gas-phase protolysis Ru(acac)2(CO)2 + HI → Ru(acac)I(CO)2 + Hacac, Hacac: acetylacetone (enol), acac: acetylacetonate | transition-state theory with Eckart tunneling on r²SCAN-D4//ωB97X-D3(BJ) (ωB97X-V for some structures) (remark: the same calculation in ωB97M-V missed its lab check on rates) | base-10 logarithm of the limiting high-pressure rate constant k_∞ in cm³ molecule⁻¹ s⁻¹ at 100 °C: -21.5 | base-10 logarithm of the limiting high-pressure rate constant k_∞ in cm³ molecule⁻¹ s⁻¹ at 200 °C: -19.8 | base-10 logarithm of the limiting high-pressure rate constant k_∞ in cm³ molecule⁻¹ s⁻¹ at 300 °C: -18.7 | base-10 logarithm of the limiting high-pressure rate constant k_∞ in cm³ molecule⁻¹ s⁻¹ at 400 °C: -17.9
hafnon (HfSiO4), hafnium-site tin (Sn_Hf), charge +1, spin 1/2, about C1 symmetry, nucleus: Sn with 7 O at 2.04 to 2.22 Å, part of the defect, 2.81 Å from the atom with the most spin | HSE06 hybrid DFT (remark: the isotropic part lacks core polarization) | smallest-magnitude ¹¹⁹Sn A-tensor principal component: 38.1 MHz | intermediate-magnitude principal component of the tin-119 hyperfine interaction: 39.9 MHz | largest-magnitude ¹¹⁹Sn A-tensor principal component: 47.5 MHz
otherwise H-covered Si(110), reaction AsH3(g) → AsH2* + H* (dissociative adsorption) at two top atoms that face each other across a trough (bare Si and bare Si), 1.25 nm² cell | r²SCAN+rVV10 | formed As-Si bond length in the final state (FS): 2.40 Å | formed H-Si bond length in the final state (FS): 1.49 Å
gas-phase dissociative ionization e⁻ + Hf(NMe2)3(SMe) → Hf(NMe2)2(SMe)⁺ + NMe2 + 2 e⁻ | B2GP-PLYP-D3(BJ)//ωB97X-D3(BJ) (remark: not checked against measurements) | reaction threshold energy from thermochemistry at 0 K: 9.80 eV
amorphous InGaZnO_x (In/Ga/Zn molar ratio 2/1/3), O atom (neighbours In at 2.16 Å (which has 6 O), In at 2.17 Å (6 O), In at 2.19 Å (5 O), In at 2.20 Å (5 O); 2.98 Å from the defect) at an O vacancy (charge +2; the missing O was bonded to 2 In and 2 Zn; nearest metals In at 2.3 Å, In at 2.6 Å, Zn at 2.7 Å, Zn at 3.0 Å and Zn at 3.1 Å) | r2SCAN meta-GGA (remark: such values missed their lab check; a learned potential made the glass; the sign means little, as η is near 1) | nuclear quadrupole coupling constant C_Q of ¹⁷O: 1.83 MHz | asymmetry parameter of the nuclear quadrupole interaction: 0.96
amorphous In-Ga-Zn oxide (In:Ga:Zn = 2:1:1), In atom (bonded to 6 O; 2.50 Å from the defect) at interstitial H (charge +1; as a hydroxyl; nearest metals In at 2.5 Å, In at 2.5 Å, Ga at 2.5 Å, Ga at 2.5 Å and In at 2.9 Å) | HSE06 on r²SCAN geometries (remark: such values missed their lab check, which had only other elements; a learned potential made the glass) | QCC C_Q for In-115: 317 MHz
hydroxylated α-Al2O3(0001), with 15.3 bridging OH per nm², C atom (in a molecule with no bond to the surface; bonded to 3 H and C; one of 3 alike) of intact adsorbed dicobalt hexacarbonyl tert-butylacetylene, coverage 0.73 per nm² | r²SCAN ΔSCF on r²SCAN+rVV10 geometries (remark: not checked against measurements) | core-level C 1s binding-energy shift (relative to C bonded to 3 H and C in gaseous CCTBA): -1.00 eV | initial-state part of the C 1s shift (relative to C bonded to 3 H and C in gaseous CCTBA): -0.23 eV | final-state (screening) part of the C 1s shift (relative to C bonded to 3 H and C in gaseous CCTBA): -0.77 eV
amorphous Ga-Zn oxide (Ga:Zn = 2:1), O atom (bonded to 3 Ga; to 2 Ga and 1 Zn without the defect; 2.02 Å from the defect) at an O vacancy holding one H (charge +1; as H on metal; the missing O was bonded to 2 Ga and 1 Zn; nearest metals Ga at 1.6 Å, Zn at 1.9 Å, Ga at 2.1 Å, Zn at 3.4 Å and Zn at 3.7 Å) | r2SCAN meta-GGA (remark: not checked against measurements; a learned potential made the glass; without the cell's charged background, about 0.2 eV higher per unit of positive charge; with the core hole its sign may differ) | initial-state O 1s core-level shift (CLS) from the mean O binding energy in the defect-free film: 0.05 eV | initial-state ΔBE(O 1s) vs. the same atom without the defect: 0.05 eV
N_O defect near the interface of SiO2 with the polar faces of Al0.25Ga0.75N, 1.1 Å into the amorphous SiO2 from interface 1, the metal face, (0001), of Al0.25Ga0.75N against SiO2, at a site bonded to 1 Al + 1 Si, Fermi level at the VBM of Al0.25Ga0.75N, against N2 molecules and O2 molecules | r2SCAN meta-GGA (remark: one site in one model; not checked against measurements) | formation energy, charge state +2: 4.40 eV | formation energy, charge state +1: 4.48 eV | formation energy, charge state 0: 5.38 eV | formation energy, charge state -1: 7.51 eV
monoclinic HfO2 in P2_1/c, defect pair of hafnium-site indium and hafnium-site niobium (In_Hf–Nb_Hf), charge +1, spin 1/2, about C1 symmetry, nucleus: O with 3 Hf at 2.04 to 2.19 Å, 2.71 Å from the atom with the most spin | DD-PBE0 on HSE06 geometries | isotropic hyperfine parameter a for ¹⁷O: -10.2 MHz | electron–nuclear dipolar coupling constant T for ¹⁷O (A∥ = A_iso + 2T): -10.5 MHz | site spin magnetisation (Voronoi-cell integration): 0.060 electrons
the reaction MoF6* → MoF5* + F* on Si-terminated tetragonal MoSi2(112) precovered with 7.3 H per nm², 1.24 nm² cell | rev-vdW-DF2 (remark: this method missed its lab check on clean surfaces' barriers; the layer rearranges into a higher form than its reference, and a lower one may exist; a ligand has nearly left the adsorbed molecule; the surface itself rearranges; the saddle is mainly another motion than the bond's breaking) | E_TS − E_IS, with the adsorbed reactant as initial state: 0.32 eV
NbC in Fm-3m, gallium diffusing by the vacancy mechanism, at a C lattice site with a paired C vacancy, rich limits bounded by the pure elements or by spontaneously forming vacancies, no competing compounds included | r2SCAN meta-GGA (remark: this method missed its lab check; diffusion in real samples may be far faster) | activation energy of diffusion with equilibrium vacancies, Nb-rich: 2.72 eV | activation energy of diffusion with equilibrium vacancies, C-rich: 2.78 eV
Mo/o-ZrO2/Mo stack in short circuit ((001)-oriented Pca2_1 film, (110)-oriented metal), 8 cation planes thick, bcc Mo strained to fit the film, abrupt single-domain model, polarization counted from cubic fluorite, with 1/2 O added for each outermost cation at its top interface, polarized away from the top interface | RPBE on r²SCAN+rVV10 geometries (remark: not checked against measurements; includes any change in the interface's reconstruction) | excess-oxygen formation energy at the initially stoichiometric interface (uncorrected, chemical potential set by O2 at 0 K): -3.52 eV per O added
reaction MoO2(acac)2* → MoO2(CH3C(O)CHC(CH2)O)(acac)* + H* on Mo(321) precovered with 5.4 CH3 per nm², 1.67 nm² cell, acac: acetylacetonate | optB88-vdW//rev-vdW-DF2 (remark: the same calculation in rev-vdW-DF2 missed its lab check on clean surfaces' barriers; the layer rearranges into a higher form than its reference, and a lower one may exist; a stray imaginary mode, so a lower structure may lie near; the search may have missed a lower arrangement of the layer) | E_TS − E_IS, with the adsorbed reactant as initial state: 0.70 eV
amorphous InGaZnO_x (In/Ga/Zn molar ratio 2/3/1), O atom (bonded to 1 In and 3 Ga; 3.82 Å from the defect) at interstitial H (charge +1; as a hydroxyl; nearest metals Zn at 2.3 Å, Ga at 2.6 Å, In at 2.6 Å, In at 2.7 Å and Ga at 2.9 Å) | LAK on r²SCAN geometries (remark: such values missed their lab check; a learned potential made the glass) | nuclear quadrupole coupling constant C_Q of ¹⁷O: 3.68 MHz
an O vacancy near the interface of amorphous La2O3 on amorphous HfO2, 5.7 Å into the amorphous La2O3 from interface 1, at a site bonded to 4 La | HSE06 hybrid DFT (remark: one site in one model; the glass itself may hold the carrier; the defect moves or rebonds away from this site; not converged with the cell's size; a lower structure may be missing; this method missed its lab check) | +2/-1 trap level above the valence band edge of amorphous La2O3: 4.13 eV | E_CBM(a-La2O3) − ε(+2/-1): 0.59 eV | +2/-1 trap level above the valence band edge of amorphous HfO2: 4.85 eV | E_CBM(a-HfO2) − ε(+2/-1): 0.71 eV
cubic diamond (C), substitutional chromium dopant (Cr_C), S = 1 center with charge 0, pseudo-T_d symmetry | HSE06 hybrid DFT | combined contribution of all carbon atoms to the net spin magnetisation: 0.02 electrons | combined contribution of all chromium atoms to the net spin magnetisation: 1.98 electrons
bare Si0.5Ge0.5(100) in the p(2×2) buckled-dimer reconstruction, Cl atom (bonded to Si of the surface) of reacted TiCl4 (split into Cl3Ti (on Ge and Si) and Cl (on Si)), areal coverage of 0.82 per square nanometer | r²SCAN on r²SCAN+rVV10 geometries (remark: one random arrangement of the alloy; other products may be lower) | ground-state Bader charge of Cl: -0.77 e | final-state partial charge on Cl from Bader analysis, including the charge of the core hole: -0.03 e | gain in QTAIM electron population of the adsorbate due to the core hole (exaggerates the charge transfer): 0.16
decomposition AlH(CH3)* → AlH* + CH3* on θ-CuAl2(101) with Al/Cu termination | harmonic transition-state theory on r²SCAN+rVV10//rev-vdW-DF2 (remark: the same calculation in rev-vdW-DF2 missed its lab check on barriers) | log10 of the forward rate constant in s⁻¹ at 200 °C: 5.9 | log10 of the forward rate constant in s⁻¹ at 300 °C: 7.0 | log10 of the forward rate constant in s⁻¹ at 400 °C: 7.9 | log₁₀(k_−1/s⁻¹), reverse step, per site with θ = 1 for each reacting adsorbate, T = 300 °C: 7.6
low-density amorphous InGaZnO4 (5.24 g/cm³), In atom (bonded to 5 O; 3.43 Å from the defect) at an O vacancy with one H 4.2 Å away (charge -1; as H on metal; the missing O was bonded to 2 In and 1 Zn; the metals nearest to the vacant site are In at 1.6 Å, In at 1.8 Å, Zn at 2.2 Å, Zn at 2.6 Å and In at 3.4 Å) | r2SCAN meta-GGA (remark: not checked against measurements; a learned potential made the glass; metals trap two of the electrons, and in HSE06 such forms are almost never as stable as charge +1; without the cell's charged background, about 0.2 eV higher per unit of positive charge; with the core hole its sign may differ) | initial-state In 1s core-level shift (CLS) from the mean In binding energy in the defect-free film: 0.01 eV | initial-state ΔBE(In 1s) vs. the same atom without the defect: 0.01 eV
rhombohedral AlLaO3, aluminum-site indium (In_Al) | HSE06 hybrid DFT | maximum stable charge state: 1 e | lower limit of the stable charge states: 0.00 e
amorphous In-Zn oxide (In:Zn = 5:1), In atom (neighbours O at 2.01, 2.04, 2.09 and 2.19 Å; nearest metal In at 3.25 Å; 2.42 Å from the defect) at an O vacancy (charge +2; the missing O was bonded to 3 In; nearest metals In at 2.3 Å, In at 2.4 Å, In at 2.4 Å, In at 3.2 Å and In at 3.5 Å) | HSE06 on r²SCAN geometries (remark: such values missed their lab check, which had only other elements; a learned potential made the glass) | QCC C_Q for In-115: 347 MHz | asymmetry parameter of the nuclear quadrupole interaction: 0.78
(Sc + Cl)-doped rutile TiO2 (16-f.u. cell, 1 Ti replaced with Sc, 1 O replaced with Cl), lowest-energy arrangement identified, zero stress, space group Cm (No. 8), axes of the ideal rutile cell with a ≤ b | r²SCAN+rVV10 (remark: this method missed its lab check; the rutile cell can't hold a distortion that may lower it; the cell is polar, so this may be a frozen ferroelectric's response; undoped rutile TiO2 comes out much too soft) | soft-mode frequency along the a axis: 83 cm^-1 | ω_soft (E ∥ b): 83 cm^-1 | soft TO mode frequency for E ∥ c: 79 cm^-1 | fraction of the a-axis ionic permittivity due to the soft mode: 0.20 | fraction of the b-axis ionic permittivity due to the soft mode: 0.20 | relative weight of the soft mode in the phonon part of the permittivity (E ∥ c): 0.31
amorphous In-Ga-O with In:Ga = 1:5, Ga atom (bonded to 5 O; to 4 O without the defect; 3.76 Å from the defect) at an O vacancy (charge +2; the missing O was bonded to 1 In and 2 Ga; nearest metals Ga at 2.5 Å, In at 2.7 Å, In at 3.4 Å, Ga at 3.6 Å and Ga at 3.7 Å) | r2SCAN meta-GGA (remark: not checked against measurements; a learned potential made the glass; includes a lasting rearrangement of the glass; without the cell's charged background, about 0.2 eV higher per unit of positive charge; with the core hole its sign may differ) | initial-state Ga 1s core-level shift (CLS) from the mean Ga binding energy in the defect-free film: 0.35 eV | initial-state ΔBE(Ga 1s) vs. the same atom without the defect: 0.02 eV